CsCuVN2 in P-4m2, #115 | LDA | density of states within about 0.2 eV of the Fermi energy 0.476 states/eV per atom | spin polarisation in the vicinity of the Fermi level -2.07 %
MoNiSi in F-43m, #216 | r2SCAN | density of states within about 0.2 eV of the Fermi energy 0.417 states/eV per atom | average Fermi velocity 1.740 10⁵ m/s | spin polarisation in the vicinity of the Fermi level 37.24 % | largest on-site spin moment 1.347 μB
NbOSe, sheet | PBEsol | density of states within about 0.2 eV of the Fermi energy 1.196 states/eV per atom
auricupride (AuCu3) | PBEsol | density of states within about 0.2 eV of the Fermi energy 0.256 states/eV per atom | Hill shear modulus 55.81 GPa | E_VRH 150.8 GPa | elastic constant C11 212.6 GPa | elastic constant C12 147.3 GPa | elastic constant C44 79.94 GPa [measured: C11 190.7 GPa (fcc, single crystal, ordered), C12 135 GPa (L1_2, single crystal, 298 K), C44 66.3 GPa (single crystal); AuCu3 (fcc, Fm-3m): Young's modulus 114.74 GPa (polycrystal)]